beta-Si3N4, Sn_Si center, charge -1, spin 1/2, about Cs symmetry, nucleus: N with 2 Si at 1.67 to 1.69 Å and 1 Sn at 2.05 Å, 2.05 Å from the atom with the most spin, mean of 2 alike
functional: DFT-HSE06
remark: this charge is never the stable one
¹⁴N isotropic hyperfine coupling constant: 50.2 MHz
¹⁴N anisotropic hyperfine constant b (A∥ = a + 2b): 5.69 MHz
C_Q(¹⁴N): -1.89 MHz
asymmetry of the EFG tensor: 0.02
spin-up minus spin-down electron count in the atom's Voronoi cell: 0.124 electrons
s-orbital spin population in the atom's PAW sphere: 0.017 electrons

m-HfO2, N_O–Al_Hf, charge -1, spin 1/2, on the O site with 3 Hf at a mean 2.08 Å, about C1 symmetry, nucleus: N with 1 Al at 1.99 Å and 2 Hf at 2.17 to 2.20 Å, part of the defect and with the most spin
functional: DD-PBE0 on HSE06 geometries
remark: this charge is never the stable one
¹⁴N isotropic hyperfine coupling constant: 19.6 MHz
¹⁴N anisotropic hyperfine constant b (A∥ = a + 2b): 37.5 MHz
C_Q(¹⁴N): 6.15 MHz
spin-up minus spin-down electron count in the atom's Voronoi cell: 0.874 electrons